DFT results

cubic Ir₂La₄F (space group #227)
functional: r²SCAN
electrons per atom (filled shells, La 5d): 2.0
band centre from the Fermi level (filled shells, La 5d): -2.26 eV
electrons per atom (filled shells, La 4f): 0.2
band centre from the Fermi level (filled shells, La 4f): -2.34 eV
electrons per atom (filled shells, Ir 5d): 8.0
band centre from the Fermi level (filled shells, Ir 5d): -2.72 eV

orthorhombic CdCuRbS₂ (space group #67)
functional: r2SCAN+rVV10
electrons per atom (filled shells, Rb 4p): 6.0
band centre from the valence band top (filled shells, Rb 4p): -10.85 eV
electrons per atom (filled shells, Cu 3d): 9.7
band centre from the valence band top (filled shells, Cu 3d): -1.47 eV
electrons per atom (filled shells, Cd 4d): 10
band centre from the valence band top (filled shells, Cd 4d): -8.15 eV

tetragonal SnCo₂La₅ (space group #140)
functional: r²SCAN
electrons per atom (filled shells, Sn 5s): 1.4
band centre from the Fermi level (filled shells, Sn 5s): -7.10 eV
electrons per atom (filled shells, Sn 5p): 3.0
band centre from the Fermi level (filled shells, Sn 5p): -1.70 eV

monoclinic HfAg₂As₂O₆ (space group #12)
functional: r²SCAN
electrons per atom (filled shells, As 4p): 1.7
band centre from the valence band top (filled shells, As 4p): -4.97 eV
electrons per atom (filled shells, O 2p): 5.0
band centre from the valence band top (filled shells, O 2p): -3.36 eV

Sc4MgCu (space group P4/mmm)
functional: r²SCAN
electrons per atom (filled shells, Sc 3d): 1.9
band centre from the Fermi level (filled shells, Sc 3d): -1.05 eV
electrons per atom (filled shells, Cu 3d): 9.7
band centre from the Fermi level (filled shells, Cu 3d): -3.32 eV

triclinic C₆H₄BaN₂O₅ (space group #2)
functional: r2SCAN+rVV10
electrons per atom (filled shells, Ba 5p): 6.0
band centre from the valence band top (filled shells, Ba 5p): -10.13 eV
electrons per atom (filled shells, C 2p): 2.7
band centre from the valence band top (filled shells, C 2p): -4.52 eV
electrons per atom (filled shells, O 2p): 4.6
band centre from the valence band top (filled shells, O 2p): -2.84 eV

monoclinic AlZnAu₂Cu (space group #11)
functional: r²SCAN
electrons per atom (filled shells, Cu 3d): 9.8
band centre from the Fermi level (filled shells, Cu 3d): -3.21 eV
electrons per atom (filled shells, Au 5d): 9.7
band centre from the Fermi level (filled shells, Au 5d): -5.66 eV
electrons per atom (filled shells, Zn 3d): 10
band centre from the Fermi level (filled shells, Zn 3d): -7.96 eV

tetragonal AmFe₂BaO₅ (space group #123)
functional: r2SCAN+U
electrons per atom (filled shells, Am 5f): 6.3
band centre from the Fermi level (filled shells, Am 5f): -1.27 eV
electrons per atom (filled shells, O 2p): 5.1
band centre from the Fermi level (filled shells, O 2p): -4.46 eV

tetragonal Pt₃TaCa₂Ge₄ (space group #115)
functional: r²SCAN
electrons per atom (filled shells, Ta 5d): 4.1
band centre from the Fermi level (filled shells, Ta 5d): -2.36 eV
electrons per atom (filled shells, Pt 5d): 9.0
band centre from the Fermi level (filled shells, Pt 5d): -3.93 eV
electrons per atom (filled shells, Ge 4s): 1.5
band centre from the Fermi level (filled shells, Ge 4s): -9.04 eV

orthorhombic Cu₄SrSi₂ (space group #65)
functional: r²SCAN
electrons per atom (filled shells, Cu 3d): 9.8
band centre from the Fermi level (filled shells, Cu 3d): -3.31 eV
electrons per atom (filled shells, Si 3p): 3.5
band centre from the Fermi level (filled shells, Si 3p): -3.20 eV

orthorhombic ReNa₂H₉ (space group #62)
functional: r²SCAN
electrons per atom (filled shells, Re 5d): 6.1
band centre from the valence band top (filled shells, Re 5d): -1.35 eV
electrons per atom (filled shells, H 1s): 1.2
band centre from the valence band top (filled shells, H 1s): -1.42 eV

orthorhombic ZnPtZr₂ (space group #38)
functional: r²SCAN
electrons per atom (filled shells, Zr 4d): 3.2
band centre from the Fermi level (filled shells, Zr 4d): -2.13 eV
electrons per atom (filled shells, Pt 5d): 8.9
band centre from the Fermi level (filled shells, Pt 5d): -4.16 eV
electrons per atom (filled shells, Zn 3d): 9.9
band centre from the Fermi level (filled shells, Zn 3d): -7.42 eV

SrBi2S4 (space group Pnma)
functional: r2SCAN+rVV10
electrons per atom (filled shells, Bi 6s): 2.0
band centre from the valence band top (filled shells, Bi 6s): -9.82 eV
electrons per atom (filled shells, Bi 6p): 2.1
electrons per atom (filled shells, S 3p): 4.9
band centre from the valence band top (filled shells, S 3p): -2.10 eV

tetragonal Al₂Ir₂Mn₂TaZr (space group #115)
functional: r²SCAN
electrons per atom (filled shells, Ir 5d): 8.0
band centre from the Fermi level (filled shells, Ir 5d): -3.78 eV
electrons per atom (filled shells, Al 3p): 2.6
band centre from the Fermi level (filled shells, Al 3p): -3.83 eV

Cu3Ag (space group C2/m)
functional: r²SCAN
electrons per atom (filled shells, Cu 3d): 9.8
band centre from the Fermi level (filled shells, Cu 3d): -2.79 eV
electrons per atom (filled shells, Ag 4d): 9.8
band centre from the Fermi level (filled shells, Ag 4d): -5.34 eV

rhombohedral Na₃VO₄·3H₂O (space group #146)
functional: r²SCAN
electrons per atom (filled shells, V 3d): 3.0
band centre from the valence band top (filled shells, V 3d): -2.34 eV
electrons per atom (filled shells, O 2p): 5.0
band centre from the valence band top (filled shells, O 2p): -2.21 eV
electrons per atom (filled shells, H 1s): 0.4
band centre from the valence band top (filled shells, H 1s): -6.60 eV

monoclinic Pa₂CeNa₃Se₆ (space group #12)
functional: r2SCAN+rVV10
electrons per atom (filled shells, Se 4p): 4.6
band centre from the Fermi level (filled shells, Se 4p): -3.90 eV

monoclinic AlIn₃Sr₂ (space group #8)
functional: r²SCAN
electrons per atom (filled shells, In 5s): 1.2
band centre from the Fermi level (filled shells, In 5s): -6.04 eV
electrons per atom (filled shells, In 5p): 2.5
band centre from the Fermi level (filled shells, In 5p): -2.56 eV
electrons per atom (filled shells, Al 3p): 2.5
band centre from the Fermi level (filled shells, Al 3p): -2.67 eV

orthorhombic SrK₂F₄ (space group #55)
functional: r²SCAN
electrons per atom (filled shells, K 3p): 6.0
band centre from the valence band top (filled shells, K 3p): -9.57 eV
electrons per atom (filled shells, F 2p): 5.8
band centre from the valence band top (filled shells, F 2p): -0.61 eV

orthorhombic Cu₂RhSr₂ (space group #71)
functional: r²SCAN
electrons per atom (filled shells, Rh 4d): 8.9
band centre from the Fermi level (filled shells, Rh 4d): -1.76 eV
electrons per atom (filled shells, Cu 3d): 9.8
band centre from the Fermi level (filled shells, Cu 3d): -2.94 eV

monoclinic Pt₆La₂Si (space group #12)
functional: r²SCAN
electrons per atom (filled shells, La 5d): 2.1
band centre from the Fermi level (filled shells, La 5d): -3.56 eV
electrons per atom (filled shells, La 4f): 0.2
band centre from the Fermi level (filled shells, La 4f): -2.78 eV
electrons per atom (filled shells, Pt 5d): 9.0
band centre from the Fermi level (filled shells, Pt 5d): -3.48 eV

monoclinic Mo₄W₂VNb₂ (space group #12)
functional: r²SCAN
electrons per atom (filled shells, Nb 4d): 4.3
band centre from the Fermi level (filled shells, Nb 4d): -2.12 eV
electrons per atom (filled shells, V 3d): 3.8
band centre from the Fermi level (filled shells, V 3d): -1.45 eV
electrons per atom (filled shells, W 5d): 4.8
band centre from the Fermi level (filled shells, W 5d): -2.63 eV

C14H13F3O5 (space group P-1)
functional: r2SCAN+rVV10
electrons per atom (filled shells, F 2p): 5.2
band centre from the valence band top (filled shells, F 2p): -6.52 eV

monoclinic Sr₄NCl₅ (space group #12)
functional: r2SCAN+rVV10
electrons per atom (filled shells, N 2p): 4.9
band centre from the valence band top (filled shells, N 2p): -0.31 eV
electrons per atom (filled shells, Cl 3p): 5.7
band centre from the valence band top (filled shells, Cl 3p): -3.89 eV

BaAuGeTe3 (space group P21/m)
functional: r2SCAN+rVV10
electrons per atom (filled shells, Ge 4p): 2.2
electrons per atom (filled shells, Te 5s): 1.8
band centre from the Fermi level (filled shells, Te 5s): -10.92 eV
electrons per atom (filled shells, Te 5p): 4.6
band centre from the Fermi level (filled shells, Te 5p): -2.28 eV

monoclinic C₉H₆O₃W (space group #11)
functional: r2SCAN+rVV10
electrons per atom (filled shells, W 5d): 5.0
band centre from the valence band top (filled shells, W 5d): -1.86 eV
electrons per atom (filled shells, H 1s): 0.7
band centre from the valence band top (filled shells, H 1s): -6.72 eV
electrons per atom (filled shells, C 2p): 2.7
band centre from the valence band top (filled shells, C 2p): -5.55 eV

tetragonal InCaRbCl₄ (space group #107)
functional: r2SCAN+rVV10
electrons per atom (filled shells, Rb 4p): 6.0
band centre from the valence band top (filled shells, Rb 4p): -9.30 eV
electrons per atom (filled shells, In 5s): 1.9
band centre from the valence band top (filled shells, In 5s): -1.76 eV
electrons per atom (filled shells, In 5p): 0.7
electrons per atom (filled shells, Cl 3p): 5.7

tetragonal Ga₄Nb₂Zr (space group #139)
functional: r²SCAN
electrons per atom (filled shells, Zr 4d): 3.0
band centre from the Fermi level (filled shells, Zr 4d): -1.91 eV
electrons per atom (filled shells, Nb 4d): 4.4
band centre from the Fermi level (filled shells, Nb 4d): -2.32 eV
electrons per atom (filled shells, Ga 4s): 1.0
band centre from the Fermi level (filled shells, Ga 4s): -7.22 eV

wurtzite indium(III) nitride
functional: r²SCAN
electrons per atom (filled shells, In 5s): 0.8
band centre from the valence band top (filled shells, In 5s): -5.61 eV
electrons per atom (filled shells, In 5p): 1.0
band centre from the valence band top (filled shells, In 5p): -3.33 eV
electrons per atom (filled shells, N 2p): 4.2
band centre from the valence band top (filled shells, N 2p): -2.29 eV

trigonal Cs₂AlN₅O₁₅ (space group #152)
functional: r²SCAN
electrons per atom (filled shells, O 2p): 4.5
band centre from the valence band top (filled shells, O 2p): -3.16 eV

τ-Co₂₁Nb₂B₆
functional: r²SCAN
electrons per atom (filled shells, Nb 4d): 4.3
band centre from the Fermi level (filled shells, Nb 4d): -3.22 eV
electrons per atom (filled shells, Co 3d): 7.8
band centre from the Fermi level (filled shells, Co 3d): -2.58 eV
electrons per atom (filled shells, B 2p): 2.9
band centre from the Fermi level (filled shells, B 2p): -4.68 eV

orthorhombic Al₆Pd₅Rh (space group #65)
functional: r²SCAN
electrons per atom (filled shells, Rh 4d): 8.6
band centre from the Fermi level (filled shells, Rh 4d): -3.08 eV
electrons per atom (filled shells, Pd 4d): 9.4
band centre from the Fermi level (filled shells, Pd 4d): -4.17 eV
electrons per atom (filled shells, Al 3p): 2.1
band centre from the Fermi level (filled shells, Al 3p): -4.41 eV